Computed values

PET-OMat-S+D3(BJ) (machine-learned potential) predicts that the (100) surface of InGaN2 (Pmn21) (8.5 Å film) has a surface energy per unit area of 1.61 J/m^2.
MACE-MPA-0 (machine-learned potential) gives the (11-20) surface of AgTaO3 (R-3c) (11.0 Å film) a surface energy per unit area of 0.61 J/m^2.
SevenNet-l3i5 (machine-learned potential) predicts that a Sc dopant on a La site (site 2 of 2) in cubic lanthanum(III) oxide (site fraction 1/16) has a substitution energy of 0.60 eV.
PBEsol predicts that Co3Ni3S4Sn4 (Cm) has a D(E) averaged from about 0.4 eV below to about 0.4 eV above E_F of 0.631 states/eV per atom.